zinc-blende GaAs (F-43m), Pt on Ga's site, charge -2, spin 1/2, about Cs symmetry, nucleus: As with 4 Ga at 2.45 to 2.48 Å, 6.26 Å from the atom with the most spin, mean of 2 alike by r²SCAN on HSE06 geometries -> ⁷⁵As nuclear quadrupole coupling constant -10.7 MHz, net spin within the atom's Voronoi cell 0.024 electrons